Simulation summary

DFT-PBEsol gives CsRbK2Cd4As4 (C2/m) an average bond length from Rb to its 12 closest atoms of 3.808 angstrom and an average bond length from Cs to its 12 closest atoms of 3.817 angstrom.